Calculated properties

- Na3Ni(CO3)(PO4) [P21/m]: r2SCAN+U effective mass of holes normal to the (100) plane 12 m0, hole eff. mass (b direction) 30 m0
- Zn2SnSiN4 [I-4]: DFT-r2SCAN n(Zn 3d) per atom summed over filled states 10, barycentre of the filled part of the Zn 3d band referenced to the valence band edge Ev -5.20 eV, n(Sn 5s) per atom summed over filled states 1.0, barycentre of the filled part of the Sn 5s band referenced to the valence band edge Ev -8.54 eV, n(Sn 5p) per atom summed over filled states 1.3, barycentre of the filled part of the Sn 5p band referenced to the valence band edge Ev -3.94 eV